DFT results

Q: What does LDA give for zinc silicon nitride [#160]?
A: The c$_{13}$ is 106.9 GPa, the c$_{33}$ is 403.1 GPa and the c$_{44}$ is 76.35 GPa.

Q: What does GFN1-xTB (tight binding) give for ordered Ge$_{0.1}$Si$_{0.9}$ [#160]?
A: The c$_{13}$ is 45.34 GPa, the c$_{33}$ is 158.3 GPa and the c$_{44}$ is 40.42 GPa.